First-principles data

| Formula | Symmetry | Method | Bulk modulus [GPa] |
|---|---|---|---|
| Nd2MnN3 | Immm | r2SCAN | 161 |